Calculated properties

optB88-vdW//rev-vdW-DF2 run on Ti(CH3)Cl* dissociation into TiCl* and CH3* on the N/Ti-terminated TiN(100) surface (remark: this method puts whole depositions too far uphill) finished: reaction energy E_rxn, non-interacting separate adsorbates = 1.40 eV
transition-state theory on ωB97M-V//r2SCAN+rVV10 run on OH-terminated amorphous SiO2 (4.1 OH nm⁻²), reaction CF3COOH → O2CCF3* + H* (opening one of the surface's Si-O bonds), surface cell area 1.45 nm², p = 10 Pa (remark: r2SCAN+rVV10 missed its lab check on sticking probabilities; a lower path may exist; one patch of a glass that a learned potential made; the slab has a lower form; with estimated vibrations) finished: log10(k/s⁻¹) from the adsorbed state at 250 °C = -2.7
LAK on r2SCAN geometries run on In-Ga-Zn oxide (amorphous, 2:1:3 metal atomic ratio), Zn atom (bonded to 4 O; 3.74 Å from the defect) at an O vacancy (charge +2; the missing O was bonded to 1 In and 2 Zn; nearest metals Zn at 2.2 Å, Zn at 2.3 Å, In at 2.4 Å, Zn at 3.1 Å and In at 3.1 Å) (remark: such values missed their lab check; a learned potential made the glass) finished: C_Q(⁶⁷Zn) = 40.0 MHz
PBEsol on rescaled r2SCAN geometries run on Mo in Im-3m, free-standing 0.73 nm thick (111) film, 8 atomic layers, with 5.8 H atoms/nm² adsorbed in an ordered layer on the top face finished: Fermi-level DOS normalized per conductor atom = 0.724 states/(eV atom)
r2SCAN+rVV10 run on bare Ru(0001), reaction Ru(tmm)(CO)3 → Ru(tmm)(CO)2* + CO* (Ru(tmm)(CO)3 = tricarbonyl(trimethylenemethane)ruthenium) at a full inhibitor layer of butanal (bound by butanal → C4H7O* + ½ H2; 3.8 per nm²), less one molecule per cell,, 1.57 nm² cell (remark: not checked against measurements; the inhibitors move aside, over an unknown barrier) finished: reaction energy from the separated reactants to the adsorbed products = -1.70 eV
r2SCAN+rVV10 run on otherwise H-terminated Si(001)-(2×1), reaction SiHCl3(g) → SiHCl2* + Cl* (dissociative adsorption; SiHCl2 goes to the P atom and Cl to the Si atom) at the two atoms of one dimer (bare Si and bare P), 2.36 nm² surface cell (remark: the saddle covers only part of the step) finished: d(Si–P) at the TS (bond formed) = 2.44 angstrom, d(Cl–Si) at the TS (bond formed) = 3.32 angstrom, d(Si–Cl) at the TS (bond cleaved) = 2.18 angstrom, lower bound on the imaginary mode frequency at the first-order saddle point = 44 1/cm
r2SCAN-D4//ωB97X-D3(BJ) run on gaseous PtOBr, name: bromooxoplatinum (remark: not checked against measurements) finished: vertical detachment energy of the anion = 3.77 eV
optB88-vdW//r2SCAN+rVV10 run on bare Cu(111), full inhibitor layer of ethanol (bound by EtOH → C2H5O* + ½ H2), 1.48 nm² cell, 4.7 molecules per nm² (remark: r2SCAN+rVV10 missed its lab check on layers' densities and losses) finished: mean reaction energy per molecule = -0.35 eV, re-adsorption reaction energy of the least strongly bound molecule = -0.26 eV